Calculated properties

When SnGeO<sub>4</sub> (100) (Pmmm, No. 47) (7.6 Å thick film) is calculated with LDA (remark: doubtful: it includes the strain energy of another functional's geometry), the surface energy is 2.12 J/m². When a (110)-oriented surface of Ca-Pb compound CaPb (P4/mmm, No. 123) (12.6 Å thick film) is calculated with PBEsol, the surface energy is 0.57 J/m². When a (110)-oriented surface of Zr-Ni-Bi compound ZrNiBi (F-43m, No. 216) (6.6 Å thick film) is calculated with r²SCAN, the surface energy is 0.98 J/m². When a (10-10)-oriented surface of Sc-Ru-Ni-Sn compound Sc<sub>3</sub>Ru<sub>2</sub>NiSn<sub>3</sub> (P-62m, No. 189) (12.8 Å thick film) is calculated with r²SCAN, the surface energy is 1.63 J/m².